AlGaCoO4 (P4_122) by r2SCAN+U → field gradient Vzz (Co) -11.8 ×10²¹ V/m², field gradient's asymmetry (Co) 0.44, quadrupole coupling size (Co) 120 MHz, highest NQR line (Co) 25.1 MHz, field gradient Vzz (Ga) 1.92 ×10²¹ V/m², field gradient's asymmetry (Ga) 0.32
Al3CuRh2Hf3 (P-62m) by r2SCAN → field gradient Vzz (Hf) 16.4 ×10²¹ V/m², field gradient's asymmetry (Hf) 0.05, quadrupole coupling size (Hf) 1340 MHz, highest NQR line (Hf) 287 MHz, field gradient Vzz (Rh) 15.5 ×10²¹ V/m², field gradient's asymmetry (Rh) 0.00
Mn5Si (Amm2) by r2SCAN → field gradient Vzz (Si) 0.57 ×10²¹ V/m², field gradient's asymmetry (Si) 0.51
Al3CuCa4 (Pmm2) by r2SCAN → field gradient Vzz (Cu) -4.50 ×10²¹ V/m², field gradient's asymmetry (Cu) 0.66, quadrupole coupling size (Cu) 23.9 MHz, highest NQR line (Cu) 12.8 MHz
ThH2Se (Pmmn) by r2SCAN → field gradient Vzz (Th) 22.9 ×10²¹ V/m², field gradient's asymmetry (Th) 0.56, quadrupole coupling size (Th) 1723 MHz, highest NQR line (Th) 490 MHz, field gradient Vzz (H) -0.52 ×10²¹ V/m², field gradient's asymmetry (H) 0.06
PdPtGa (Pnma) by r2SCAN → field gradient Vzz (Pd) -3.56 ×10²¹ V/m², field gradient's asymmetry (Pd) 0.60, quadrupole coupling size (Pd) 56.9 MHz, highest NQR line (Pd) 16.1 MHz, field gradient Vzz (Ga) 5.80 ×10²¹ V/m², field gradient's asymmetry (Ga) 0.38
SnSrTe3 (Pnma) by r2SCAN+rVV10 → field gradient Vzz (Sr) 2.09 ×10²¹ V/m², field gradient's asymmetry (Sr) 0.79, quadrupole coupling size (Sr) 15.4 MHz, highest NQR line (Sr) 2.43 MHz, field gradient Vzz (Sn) 0.51 ×10²¹ V/m², field gradient's asymmetry (Sn) 0.98
RhY2La (Cmcm) by r2SCAN → field gradient Vzz (Rh) 11.1 ×10²¹ V/m², field gradient's asymmetry (Rh) 0.93
CuYGeTe3 (Pnma) by r2SCAN+rVV10 → field gradient Vzz (Y) 3.43 ×10²¹ V/m², field gradient's asymmetry (Y) 0.99, field gradient Vzz (Cu) -1.62 ×10²¹ V/m², field gradient's asymmetry (Cu) 0.93, quadrupole coupling size (Cu) 8.64 MHz, highest NQR line (Cu) 4.90 MHz
LaSc3 (P-6m2) by r2SCAN → field gradient Vzz (La) -15.6 ×10²¹ V/m², field gradient's asymmetry (La) 0.00, quadrupole coupling size (La) 77.5 MHz, highest NQR line (La) 16.6 MHz
Ba3GeP4 (Pnma) by r2SCAN+rVV10 → field gradient Vzz (Ge) -8.79 ×10²¹ V/m², field gradient's asymmetry (Ge) 0.97, quadrupole coupling size (Ge) 41.7 MHz, highest NQR line (Ge) 6.38 MHz
Rh3Ge (I4/mcm) by r2SCAN → field gradient Vzz (Ge) -5.18 ×10²¹ V/m², field gradient's asymmetry (Ge) 0.00, quadrupole coupling size (Ge) 24.5 MHz, highest NQR line (Ge) 4.09 MHz
CaUP2O8 (Pnma) by r2SCAN+U → field gradient Vzz (Ca) 2.08 ×10²¹ V/m², field gradient's asymmetry (Ca) 0.35, quadrupole coupling size (Ca) 2.06 MHz, highest NQR line (Ca) 0.435 MHz
ScCo2RhC (P4/mmm) by r2SCAN → field gradient Vzz (Sc) 0.83 ×10²¹ V/m², field gradient's asymmetry (Sc) 0.00, quadrupole coupling size (Sc) 4.40 MHz, highest NQR line (Sc) 0.942 MHz, field gradient Vzz (Co) -2.21 ×10²¹ V/m², field gradient's asymmetry (Co) 0.88
Tl4OIBr (P21/m) by r2SCAN+rVV10 → field gradient Vzz (O) -0.88 ×10²¹ V/m², field gradient's asymmetry (O) 0.95, quadrupole coupling size (O) 0.547 MHz, highest NQR line (O) 0.146 MHz, field gradient Vzz (I) -8.11 ×10²¹ V/m², field gradient's asymmetry (I) 0.41
Zn2ScAsO6 (C2/c) by r2SCAN → field gradient Vzz (Zn) -1.88 ×10²¹ V/m², field gradient's asymmetry (Zn) 0.94, quadrupole coupling size (Zn) 5.53 MHz, highest NQR line (Zn) 1.48 MHz, field gradient Vzz (Sc) 5.23 ×10²¹ V/m², field gradient's asymmetry (Sc) 0.12
Sr3MnN3 (P63/m) by r2SCAN → field gradient Vzz (Sr) 8.49 ×10²¹ V/m², field gradient's asymmetry (Sr) 0.08, quadrupole coupling size (Sr) 62.6 MHz, highest NQR line (Sr) 10.4 MHz, field gradient Vzz (Mn) 1.65 ×10²¹ V/m², field gradient's asymmetry (Mn) 0.00
Pb2CuP2O8 (C2/m) by r2SCAN+U → field gradient Vzz (P) -1.35 ×10²¹ V/m², field gradient's asymmetry (P) 0.97
CdAtBr (P2_1/m) by r2SCAN+rVV10 → field gradient Vzz (Cd) -1.47 ×10²¹ V/m², field gradient's asymmetry (Cd) 0.39, field gradient Vzz (At) -10.7 ×10²¹ V/m², field gradient's asymmetry (At) 0.98, field gradient Vzz (Br) -6.16 ×10²¹ V/m², field gradient's asymmetry (Br) 0.46
Pd2BaGe3 (Cmcm) by r2SCAN → field gradient Vzz (Ba) 2.74 ×10²¹ V/m², field gradient's asymmetry (Ba) 0.25, quadrupole coupling size (Ba) 15.6 MHz, highest NQR line (Ba) 7.90 MHz, field gradient Vzz (Pd) -4.84 ×10²¹ V/m², field gradient's asymmetry (Pd) 0.69
LaMnN3 (P-1) by r2SCAN → field gradient Vzz (La) 8.44 ×10²¹ V/m², field gradient's asymmetry (La) 0.16, quadrupole coupling size (La) 42.1 MHz, highest NQR line (La) 8.99 MHz, field gradient Vzz (Mn) 5.88 ×10²¹ V/m², field gradient's asymmetry (Mn) 0.30
Mo5Ta4Zr (P4/mmm) by r2SCAN → field gradient Vzz (Zr) -2.93 ×10²¹ V/m², field gradient's asymmetry (Zr) 0.00, quadrupole coupling size (Zr) 12.4 MHz, highest NQR line (Zr) 3.73 MHz
Nb3Sc2Si4 (P2_1/c) by r2SCAN → field gradient Vzz (Sc) -1.24 ×10²¹ V/m², field gradient's asymmetry (Sc) 0.74, quadrupole coupling size (Sc) 6.62 MHz, highest NQR line (Sc) 1.33 MHz
Ag2Mg2AsO6 (C2/m) by r2SCAN → field gradient Vzz (Ag) -12.3 ×10²¹ V/m², field gradient's asymmetry (Ag) 0.29, field gradient Vzz (Mg) 1.09 ×10²¹ V/m², field gradient's asymmetry (Mg) 0.11, quadrupole coupling size (Mg) 5.26 MHz, highest NQR line (Mg) 1.58 MHz
Al3Hf2Sc4N3 (C2/c) by r2SCAN → field gradient Vzz (Hf) 5.31 ×10²¹ V/m², field gradient's asymmetry (Hf) 0.38, quadrupole coupling size (Hf) 432 MHz, highest NQR line (Hf) 91.3 MHz
K2TlC2O6 (C2/m) by r2SCAN → field gradient Vzz (K) 1.12 ×10²¹ V/m², field gradient's asymmetry (K) 0.63, quadrupole coupling size (K) 1.63 MHz, highest NQR line (K) 0.865 MHz, field gradient Vzz (Tl) 30.0 ×10²¹ V/m², field gradient's asymmetry (Tl) 0.26
Ag2Ti3 (I4/mmm) by r2SCAN → field gradient Vzz (Ag) -6.25 ×10²¹ V/m², field gradient's asymmetry (Ag) 0.02
ZnAu3Sr (I4mm) by r2SCAN → field gradient Vzz (Sr) -0.24 ×10²¹ V/m², field gradient's asymmetry (Sr) 0.00, quadrupole coupling size (Sr) 1.77 MHz, highest NQR line (Sr) 0.296 MHz, field gradient Vzz (Zn) -2.83 ×10²¹ V/m², field gradient's asymmetry (Zn) 0.00
Sn2ZnRhSr (P4/nmm) by r2SCAN → field gradient Vzz (Sr) 3.78 ×10²¹ V/m², field gradient's asymmetry (Sr) 0.00, quadrupole coupling size (Sr) 27.9 MHz, highest NQR line (Sr) 4.64 MHz, field gradient Vzz (Rh) -2.23 ×10²¹ V/m², field gradient's asymmetry (Rh) 0.00
RhSbSe3 (Pnma) by r2SCAN → field gradient Vzz (Rh) 2.31 ×10²¹ V/m², field gradient's asymmetry (Rh) 0.83, field gradient Vzz (Sb) -22.5 ×10²¹ V/m², field gradient's asymmetry (Sb) 0.15, quadrupole coupling size (Sb) 295 MHz, highest NQR line (Sb) 88.1 MHz
Sr2MnZn3Ge4 (P-4m2) by r2SCAN → field gradient Vzz (Sr) 1.38 ×10²¹ V/m², field gradient's asymmetry (Sr) 0.86, quadrupole coupling size (Sr) 10.2 MHz, highest NQR line (Sr) 1.59 MHz, field gradient Vzz (Mn) -1.10 ×10²¹ V/m², field gradient's asymmetry (Mn) 0.00
Y4Zn2In5 (P2/m) by r2SCAN → field gradient Vzz (Zn) -2.73 ×10²¹ V/m², field gradient's asymmetry (Zn) 0.30, quadrupole coupling size (Zn) 8.06 MHz, highest NQR line (Zn) 2.38 MHz